Crystal; Symmetry; Method; Result
Mo2 Ta1 W1; Immm, no. 71; r2SCAN meta-GGA; "unscreened plasma energy of the conduction electrons 7.00 eV; minimum principal-axis bare plasma energy ħω_p,min 6.69 eV; lowest-energy plasmon 10.84 eV; localized surface plasmon resonance quality factor −ε1/ε2 at 633 nm 0.04; opaque-surface solar absorptance α_sol 35 %; visible light transmittance of a 10 nm film 16 %"
Ir4 Sr3 Zn4; I-43m, no. 217; r2SCAN meta-GGA; "real relative permittivity (n² − k²) at 633 nm -11; ε2 at 633 nm 21"
CaGaBi2; P4/mmm; r²SCAN+rVV10; "ε2 at 0.5 eV excluding the intraband (Drude) term 51; ε2 at 0.75 eV excluding the intraband (Drude) term 60; ε2 at 1 eV excluding the intraband (Drude) term 55; ε2 at 1.25 eV excluding the intraband (Drude) term 35; ε2 at 1.5 eV excluding the intraband (Drude) term 32; ε2 at 2 eV excluding the intraband (Drude) term 18"
Al1 Ca2 O6 Rh1; C2/m, no. 12; r2SCAN meta-GGA; "Curie point 154 K; mean-field ordering temperature 231 K; ΘCW 231 K; energy span of the magnon dispersion 117 meV"
Mn1 Nb1 O6 Ta1; P21212, no. 18; r²SCAN+U; size of the spin moment per manganese atom with spin-orbit interaction included 4.22 μB
I2 Na2 Rb2 S1; I4/mmm, no. 139; r²SCAN+rVV10; "energy above the hull (EAH) 76 meV/atom; E_coh per atom 2.86 eV per atom; ρ_calc 3.18 g/cm^3; spin-orbit-corrected formation energy per atom -1.438 eV per atom"
ordered Hf0.75Ti0.25As0.5P0.5; P3m1, no. 156; r2SCAN meta-GGA; "elastic stiffness C11 219 GPa; elastic stiffness C12 91.7 GPa; elastic stiffness C13 99.9 GPa; elastic stiffness C33 253 GPa; elastic stiffness C44 131 GPa; elastic stiffness C14 4.3 GPa"
C1 In2 O1 Y6; Fm-3m, no. 225; r2SCAN meta-GGA; "Fermi-level DOS projected onto Y 4d orbitals (per eV per Y atom) 0.64; Fermi-level DOS projected onto In 5s orbitals (per eV per In atom) 0.001; Fermi-level DOS projected onto In 5p orbitals (per eV per In atom) 0.012; Fermi-level DOS projected onto C 2p orbitals (per eV per C atom) 0.034; Fermi-level DOS projected onto O 2p orbitals (per eV per O atom) 0.028"
alluaudite Na2Fe3(PO4)3; -; r²SCAN+U; "mh* (∥ b) 7.3 m_e; valence-band hole effective mass at an angle of 15° to c 16 m_e"
Be2B24C; C222; r²SCAN+SOC; "energy separation of the spin-split valence bands 0.00 meV; spin-orbit-induced spin splitting in the conduction band 0.00 meV"
Se2 Sn1 Te3 Y6; C2/m, no. 12; r²SCAN+rVV10; "ε2 at 3 eV excluding the intraband (Drude) term 5.9; ε2 at 5 eV excluding the intraband (Drude) term 8.4"
Ti2Mn2Rh2GaAl; P-4m2; r2SCAN meta-GGA; volume 14.3 Å³ per atom